DFT results

At the r2SCAN+D3(BJ) level, C6H8N2O2 (space group P2_1/c) (+2.4% biaxial strain in the (001) plane, other dimensions held) shows a directionally averaged hole effective mass (harmonic mean) of 3.114 m_0.
At the DFT (PBEsol) level, In4AlP4Sb (space group Imm2) (at 2 GPa) (remark: doubtful) shows a directionally averaged hole effective mass (harmonic mean) of 0.140 m_0.
According to GAM, CdHg2S3 (space group Cc) (remark: doubtful: the gap is so narrow that the bands may be inverted) has a directionally averaged hole effective mass (harmonic mean) of 0.117 m_0.
According to r2SCAN meta-GGA, LaYAl2O6 (space group Imm2) (remark: doubtful) has a directionally averaged hole effective mass (harmonic mean) of 1.065 m_0.